A Ga atom (with a share of the trapped electrons; neighbours O at 1.86, 1.88 and 1.97 Å; nearest metal In at 2.59 Å; 2.98 Å from the defect) at an O vacancy holding one H (charge -1; as H on metal; the missing O was bonded to 2 In and 1 Ga; nearest metals In at 2.0 Å, In at 2.3 Å, Ga at 2.4 Å, Ga at 3.0 Å and Zn at 3.5 Å) in a-In–Ga–Zn–O with cation ratio In:Ga:Zn = 3:1:2 was studied in r²SCAN (remark: a learned potential made the glass; metals trap two of the electrons, and in HSE06 such forms are almost never as stable as charge +1), where its increase in s-electron count within the atomic sphere relative to the same atom without the defect equals 0.06.

Within r²SCAN, a Ga atom (with a share of the trapped electrons; neighbours O at 1.89, 1.92, 2.09 and 2.28 Å; nearest metal In at 3.01 Å; 1.72 Å from the defect) at an O vacancy (charge 0; the missing O was bonded to 2 In and 1 Ga; nearest metals Ga at 1.7 Å, In at 2.0 Å, In at 2.5 Å, Zn at 2.9 Å and In at 3.0 Å) in InGaZnO4 (amorphous, quench rate = 270 K/ps) (remark: a learned potential made the glass) is found to have an increase in s-electron count within the atomic sphere relative to the same atom without the defect of 0.09.

Within r²SCAN, a Ga atom (with a share of the trapped electrons; neighbours O at 1.88, 1.88 and 1.91 Å; nearest metal Ga at 2.53 Å; 1.62 Å from the defect) at an O vacancy (charge 0; the missing O was bonded to 1 In, 2 Ga and 1 Zn; nearest metals Ga at 1.6 Å, Ga at 1.7 Å, Zn at 1.8 Å, In at 2.8 Å and Ga at 3.2 Å) in a-In–Ga–Zn–O with cation ratio In:Ga:Zn = 1:3:6 (remark: a learned potential made the glass) is found to have an increase in s-electron count within the atomic sphere relative to the same atom without the defect of 0.08.

Within r²SCAN, a Zn atom (with a share of the trapped electrons; neighbours O at 1.85, 1.89 and 2.04 Å; nearest metal Zn at 2.61 Å; 1.92 Å from the defect) at an O vacancy (charge 0; the missing O was bonded to 1 In and 3 Zn; nearest metals Zn at 1.7 Å, In at 1.9 Å, Zn at 1.9 Å, Zn at 2.2 Å and Zn at 3.0 Å) in amorphous In-Zn oxide (In:Zn = 1:3) (remark: a learned potential made the glass; it may ionize in a larger cell) is found to have an increase in s-electron count within the atomic sphere relative to the same atom without the defect of 0.05.

An In atom (with a share of the trapped electrons; neighbours O at 2.10, 2.16, 2.21 and 2.26 Å; nearest metal Ga at 2.53 Å; 4.94 Å from the defect) at interstitial H (charge -1; as a hydroxyl; nearest metals Ga at 2.6 Å, In at 2.6 Å, In at 2.6 Å, In at 2.7 Å and In at 3.2 Å) in amorphous In-Ga-O with In:Ga = 1:1 was studied in r²SCAN (remark: a learned potential made the glass; it may ionize in a larger cell; metals trap two of the electrons, and in HSE06 such forms are almost never as stable as charge +1), where its increase in s-electron count within the atomic sphere relative to the same atom without the defect equals 0.12.

Within r²SCAN, a Ga atom (with a share of the trapped electrons; neighbours O at 1.87 and 1.91 Å; H at 1.66 Å; nearest metal Ga at 2.41 Å; 1.66 Å from the defect) at an O vacancy holding one H (charge -1; as H on metal; the missing O was bonded to 4 Ga; nearest metals Ga at 1.9 Å, Ga at 2.1 Å, Ga at 2.2 Å, Ga at 2.3 Å and Ga at 3.2 Å) in Ga2O3 in the amorphous state (remark: a learned potential made the glass; metals trap two of the electrons, and in HSE06 such forms are almost never as stable as charge +1) is found to have an increase in s-electron count within the atomic sphere relative to the same atom without the defect of 0.13.

Within r²SCAN, an In atom (with a share of the trapped electrons; neighbours O at 2.08, 2.17, 2.21 and 2.29 Å; nearest metal In at 2.82 Å; 2.67 Å from the defect) at interstitial H (charge -1; as a hydroxyl; nearest metals Zn at 2.4 Å, Ga at 2.5 Å, In at 2.7 Å, In at 2.7 Å and In at 2.7 Å) in a-In–Ga–Zn–O with cation ratio In:Ga:Zn = 2:1:3 (remark: a learned potential made the glass; metals trap two of the electrons, and in HSE06 such forms are almost never as stable as charge +1; includes a lasting rearrangement of the glass) is found to have an increase in s-electron count within the atomic sphere relative to the same atom without the defect of 0.12.

A Zn atom (with a share of the trapped electrons; neighbours O at 2.00, 2.02 and 2.14 Å; nearest metal Ga at 2.45 Å; 2.73 Å from the defect) at interstitial H (charge -1; as a hydroxyl; nearest metals Ga at 2.5 Å, Ga at 2.6 Å, Ga at 2.6 Å, Ga at 2.6 Å and In at 2.6 Å) in a-In–Ga–Zn–O with cation ratio In:Ga:Zn = 1:2:1 was studied in r²SCAN (remark: a learned potential made the glass; metals trap two of the electrons, and in HSE06 such forms are almost never as stable as charge +1), where its increase in s-electron count within the atomic sphere relative to the same atom without the defect equals 0.11.

A Ga atom (with a share of the trapped electrons; neighbours O at 1.86, 1.89 and 1.90 Å; nearest metal In at 2.59 Å; 2.46 Å from the defect) at interstitial H (charge -1; as a hydroxyl; nearest metals Ga at 2.5 Å, In at 2.6 Å, In at 2.9 Å, Ga at 3.0 Å and In at 3.1 Å) in amorphous In-Ga oxide (In:Ga = 3:1) was studied in r²SCAN (remark: a learned potential made the glass; metals trap two of the electrons, and in HSE06 such forms are almost never as stable as charge +1), where its increase in s-electron count within the atomic sphere relative to the same atom without the defect equals 0.07.

An In atom (with a share of the trapped electrons; neighbours O at 2.13, 2.20, 2.21 and 2.32 Å; nearest metal Ga at 2.70 Å; 2.87 Å from the defect) at interstitial H (charge -1; as a hydroxyl; nearest metals Zn at 2.5 Å, Ga at 2.6 Å, In at 2.8 Å, In at 2.9 Å and In at 3.0 Å) in a-In–Ga–Zn–O with cation ratio In:Ga:Zn = 2:3:1 was studied in r²SCAN (remark: a learned potential made the glass; metals trap two of the electrons, and in HSE06 such forms are almost never as stable as charge +1; includes a lasting rearrangement of the glass), where its increase in s-electron count within the atomic sphere relative to the same atom without the defect equals 0.10.

Within r²SCAN, an In atom (with a share of the trapped electrons; neighbours O at 2.10, 2.33 and 2.34 Å; nearest metal Zn at 3.21 Å; 2.38 Å from the defect) at interstitial H (charge -1; as a hydroxyl; nearest metals In at 2.4 Å, Zn at 2.5 Å, In at 2.6 Å, Zn at 2.6 Å and Ga at 3.5 Å) in a-In–Ga–Zn–O with cation ratio In:Ga:Zn = 1:1:4 (remark: a learned potential made the glass; it may ionize in a larger cell; metals trap two of the electrons, and in HSE06 such forms are almost never as stable as charge +1) is found to have an increase in s-electron count within the atomic sphere relative to the same atom without the defect of 0.35.

Within r²SCAN, a Zn atom (with a share of the trapped electrons; neighbours O at 1.94, 1.94 and 2.03 Å; nearest metal In at 2.68 Å; 1.68 Å from the defect) at an O vacancy (charge 0; the missing O was bonded to 1 In and 4 Zn; nearest metals Zn at 1.7 Å, Zn at 1.7 Å, In at 2.3 Å, Zn at 2.3 Å and Zn at 2.4 Å) in amorphous In-Zn-O with In:Zn = 1:5 (remark: a learned potential made the glass; it may ionize in a larger cell) is found to have an increase in s-electron count within the atomic sphere relative to the same atom without the defect of 0.05.

A Ga atom (with a share of the trapped electrons; neighbours O at 1.83, 1.87 and 1.91 Å; nearest metal Ga at 2.64 Å; 1.58 Å from the defect) at an O vacancy (charge 0; the missing O was bonded to 1 In and 2 Ga; nearest metals Ga at 1.6 Å, Ga at 1.6 Å, In at 2.1 Å, Zn at 3.2 Å and In at 3.2 Å) in a-In–Ga–Zn–O with cation ratio In:Ga:Zn = 2:1:1 was studied in r²SCAN (remark: a learned potential made the glass), where its increase in s-electron count within the atomic sphere relative to the same atom without the defect equals 0.06.

An In atom (with a share of the trapped electrons; neighbours O at 2.12, 2.15 and 2.16 Å; nearest metal In at 2.87 Å; 1.53 Å from the defect) at an O vacancy (charge 0; the missing O was bonded to 3 In; nearest metals In at 1.5 Å, In at 1.9 Å, In at 2.6 Å, In at 3.0 Å and In at 3.5 Å) in amorphous In-Ga-Zn oxide (In:Ga:Zn = 10:1:1) was studied in r²SCAN (remark: a learned potential made the glass), where its increase in s-electron count within the atomic sphere relative to the same atom without the defect equals 0.16.

An In atom (with a share of the trapped electrons; neighbours O at 2.05, 2.18 and 2.22 Å; nearest metal In at 2.95 Å; 3.88 Å from the defect) at interstitial H (charge -1; as a hydroxyl; nearest metals In at 2.6 Å, In at 2.6 Å, Zn at 2.7 Å, In at 2.7 Å and In at 2.9 Å) in amorphous In-Zn oxide (In:Zn = 1:1) was studied in r²SCAN (remark: a learned potential made the glass; it may ionize in a larger cell; metals trap two of the electrons, and in HSE06 such forms are almost never as stable as charge +1), where its increase in s-electron count within the atomic sphere relative to the same atom without the defect equals 0.16.

An In atom (with a share of the trapped electrons; neighbours O at 2.06, 2.10 and 2.16 Å; nearest metal In at 2.90 Å; 3.69 Å from the defect) at an O vacancy holding one H (charge -1; as H on metal; the missing O was bonded to 4 In; nearest metals In at 1.8 Å, In at 2.0 Å, In at 2.6 Å, In at 2.8 Å and In at 3.4 Å) in amorphous In-Ga-Zn oxide (In:Ga:Zn = 4:1:1) was studied in r²SCAN (remark: a learned potential made the glass; it may ionize in a larger cell; metals trap two of the electrons, and in HSE06 such forms are almost never as stable as charge +1), where its increase in s-electron count within the atomic sphere relative to the same atom without the defect equals 0.20.

A Zn atom (with a share of the trapped electrons; neighbours O at 2.00, 2.01 and 2.06 Å; nearest metal Ga at 2.56 Å; 1.79 Å from the defect) at an O vacancy (charge 0; the missing O was bonded to 1 Ga and 3 Zn; nearest metals Zn at 1.5 Å, Ga at 1.7 Å, Zn at 1.8 Å, Zn at 2.5 Å and Ga at 3.3 Å) in amorphous Ga-Zn oxide (Ga:Zn = 1:1) was studied in r²SCAN (remark: a learned potential made the glass), where its increase in s-electron count within the atomic sphere relative to the same atom without the defect equals 0.06.

Within r²SCAN, a Zn atom (with a share of the trapped electrons; neighbours O at 2.00, 2.18 and 2.19 Å; nearest metal In at 2.56 Å; 1.62 Å from the defect) at an O vacancy holding one H (charge -1; as H on metal; the missing O was bonded to 1 In and 2 Zn; nearest metals Zn at 1.6 Å, Zn at 1.9 Å, In at 2.0 Å, Zn at 3.0 Å and Zn at 3.1 Å) in a-In–Ga–Zn–O with cation ratio In:Ga:Zn = 1:1:2 (remark: a learned potential made the glass; it may ionize in a larger cell; metals trap two of the electrons, and in HSE06 such forms are almost never as stable as charge +1) is found to have an increase in s-electron count within the atomic sphere relative to the same atom without the defect of 0.07.

Within r²SCAN, a Ga atom (with a share of the trapped electrons; neighbours O at 1.85, 1.98, 2.03 and 2.05 Å; nearest metal Ga at 2.55 Å; 2.21 Å from the defect) at an O vacancy holding one H (charge -1; as H on metal; the missing O was bonded to 3 Ga; nearest metals Ga at 2.1 Å, Ga at 2.2 Å, Ga at 2.3 Å, Ga at 3.1 Å and Ga at 3.7 Å) in amorphous In-Ga oxide (In:Ga = 1:5) (remark: a learned potential made the glass; metals trap two of the electrons, and in HSE06 such forms are almost never as stable as charge +1; includes a lasting rearrangement of the glass) is found to have an increase in s-electron count within the atomic sphere relative to the same atom without the defect of 0.08.

A Ga atom (with a share of the trapped electrons; neighbours O at 1.87, 1.87 and 1.89 Å; nearest metal In at 2.49 Å; 1.61 Å from the defect) at an O vacancy (charge 0; the missing O was bonded to 1 In and 2 Ga; nearest metals Ga at 1.6 Å, Ga at 1.8 Å, In at 2.2 Å, Ga at 3.2 Å and Ga at 3.5 Å) in amorphous In-Ga-O with In:Ga = 1:2 was studied in r²SCAN (remark: a learned potential made the glass), where its increase in s-electron count within the atomic sphere relative to the same atom without the defect equals 0.10.

An In atom (with a share of the trapped electrons; neighbours O at 2.09, 2.19, 2.26 and 2.32 Å; nearest metal Ga at 2.65 Å; 1.73 Å from the defect) at an O vacancy (charge 0; the missing O was bonded to 1 In and 2 Ga; nearest metals Ga at 1.5 Å, In at 1.7 Å, Ga at 2.9 Å, In at 3.0 Å and Zn at 3.2 Å) in a-In–Ga–Zn–O with cation ratio In:Ga:Zn = 4:2:3 was studied in r²SCAN (remark: a learned potential made the glass), where its increase in s-electron count within the atomic sphere relative to the same atom without the defect equals 0.12.

Within r²SCAN, a Zn atom (with a share of the trapped electrons; neighbours O at 1.93 and 1.98 Å; nearest metal Zn at 2.53 Å; 1.45 Å from the defect) at an O vacancy (charge 0; the missing O was bonded to 4 Zn; nearest metals Zn at 1.5 Å, Zn at 1.7 Å, Zn at 2.0 Å, Zn at 2.1 Å and Zn at 2.8 Å) in amorphous Ga-Zn-O with Ga:Zn = 1:5 (remark: a learned potential made the glass) is found to have an increase in s-electron count within the atomic sphere relative to the same atom without the defect of 0.09.

A Ga atom (with a share of the trapped electrons; neighbours O at 1.84, 1.93 and 1.99 Å; nearest metal Ga at 2.61 Å; 1.45 Å from the defect) at an O vacancy (charge 0; the missing O was bonded to 3 Ga; nearest metals Ga at 1.4 Å, Ga at 1.6 Å, Ga at 2.3 Å, Ga at 3.4 Å and Zn at 3.4 Å) in amorphous Ga-Zn-O with Ga:Zn = 2:1 was studied in r²SCAN (remark: a learned potential made the glass), where its increase in s-electron count within the atomic sphere relative to the same atom without the defect equals 0.10.

Within r²SCAN, a Ga atom (with a share of the trapped electrons; neighbours O at 1.84, 1.91 and 1.92 Å; nearest metal In at 2.84 Å; 1.83 Å from the defect) at an O vacancy (charge 0; the missing O was bonded to 2 In, 1 Ga and 1 Zn; nearest metals Ga at 1.8 Å, In at 2.1 Å, In at 2.1 Å, Zn at 2.5 Å and Ga at 3.5 Å) in a-In–Ga–Zn–O with cation ratio In:Ga:Zn = 5:1:3 (remark: a learned potential made the glass) is found to have an increase in s-electron count within the atomic sphere relative to the same atom without the defect of 0.07.

An In atom (with a share of the trapped electrons; neighbours O at 2.10, 2.13, 2.35 and 2.41 Å; nearest metal In at 2.89 Å; 2.85 Å from the defect) at interstitial H (charge -1; as a hydroxyl; nearest metals Zn at 2.3 Å, In at 2.5 Å, Ga at 2.6 Å, In at 2.8 Å and In at 3.4 Å) in amorphous In-Ga-Zn oxide (In:Ga:Zn = 3:2:1) was studied in r²SCAN (remark: a learned potential made the glass; it may ionize in a larger cell; metals trap two of the electrons, and in HSE06 such forms are almost never as stable as charge +1), where its increase in s-electron count within the atomic sphere relative to the same atom without the defect equals 0.15.

Within r²SCAN, an In atom (with a share of the trapped electrons; neighbours O at 2.13, 2.21, 2.25, 2.37 and 2.45 Å; nearest metal Ga at 2.59 Å; 3.74 Å from the defect) at interstitial H (charge -1; as a hydroxyl; nearest metals Zn at 2.3 Å, Zn at 2.4 Å, Ga at 2.7 Å, Zn at 2.7 Å and Ga at 2.7 Å) in a-In–Ga–Zn–O with cation ratio In:Ga:Zn = 2:2:1 (remark: a learned potential made the glass; the structure isn't a minimum in HSE06; metals trap two of the electrons, and in HSE06 such forms are almost never as stable as charge +1) is found to have an increase in s-electron count within the atomic sphere relative to the same atom without the defect of 0.10.

Within r²SCAN, a Ga atom (with a share of the trapped electrons; neighbours O at 1.85, 1.87 and 1.98 Å; nearest metal In at 2.67 Å; 4.91 Å from the defect) at an O vacancy holding one H (charge -1; as H on metal; the missing O was bonded to 3 In and 1 Ga; nearest metals Ga at 1.7 Å, In at 2.4 Å, In at 2.6 Å, In at 2.9 Å and In at 3.4 Å) in a-In–Ga–Zn–O with cation ratio In:Ga:Zn = 3:1:1 (remark: a learned potential made the glass; it may ionize in a larger cell; metals trap two of the electrons, and in HSE06 such forms are almost never as stable as charge +1; includes a lasting rearrangement of the glass) is found to have an increase in s-electron count within the atomic sphere relative to the same atom without the defect of 0.12.

Within r²SCAN, an In atom (with a share of the trapped electrons; neighbours O at 2.16, 2.16, 2.16 and 2.25 Å; nearest metal Zn at 2.87 Å; 1.77 Å from the defect) at an O vacancy (charge 0; the missing O was bonded to 2 In and 2 Zn; nearest metals Zn at 1.7 Å, In at 1.8 Å, In at 2.1 Å, Zn at 2.9 Å and Zn at 3.5 Å) in amorphous In-Zn-O with In:Zn = 1:2 (remark: a learned potential made the glass; it may ionize in a larger cell) is found to have an increase in s-electron count within the atomic sphere relative to the same atom without the defect of 0.08.